DFT results

| Compound | Case | Method | Remark | Result |
|---|---|---|---|---|
| C-type yttrium oxide | Oᵢ–Oᵢ, defect charge 0, C1 point symmetry | DFT (r2SCAN) | - | smallest bond length r(O–O) in the defect center 1.469 Å; O–O distance, 2nd shortest at the defect 1.478 Å; net spin magnetic moment 0 Bohr magnetons |
| pristine GaAs(110) | O atom (bonded to O, and to 2 Ga of the surface) of intact adsorbed O3, coverage = 0.74/nm2 | r²SCAN+rVV10 | at best metastable, as a reacted form is lower; a bond of the surface opens | bond distance R(O–O) 1.50 Å; distance from O to the nearest surface Ga atom 1.93 Å; longest O–Ga bond length to the surface 2.08 Å; height above the topmost non-hydrogen atom of the adsorbate-free surface -1.0 Å |
| amorphous Al₂O₃ bearing 7.2 fluorine atoms per square nanometer | surface O atom (bonded to O and 3 Al; 3.6 Å below the adsorbate-free surface's top heavy atom) beside reacted F2 (split into 2 × F (on Al)), coverage = 0.90/nm2 | r²SCAN+rVV10 | one small patch, and a learned potential made the glass; the surface is metastable, as it has a lower form; other products may be lower | bond distance R(O–O) 1.53 Å; min. O-Al bond distance 1.86 Å; longest O–Al bond length 2.17 Å |
| bixbyite indium oxide | Oᵢ–W_{In}, defect charge +3, C1 point symmetry | DFT (r2SCAN) | - | O–O bond length at the defect 1.462 Å; net spin magnetic moment 0 Bohr magnetons |
| amorphous HfO₂ bearing 6.7 fluorine atoms per square nanometer | surface O atom (bonded to O and 3 Hf; 3.6 Å below the adsorbate-free surface's top heavy atom; one of 2 alike) beside reacted XeF2 (split into Xe (with no bond to the surface) and 2 × F (on Hf)), coverage = 0.84/nm2 | r²SCAN+rVV10 | one small patch, and a learned potential made the glass; the surface is metastable, as it has a lower form; other products may be lower | bond distance R(O–O) 1.49 Å; min. O-Hf bond distance 2.16 Å; longest O–Hf bond length 2.75 Å |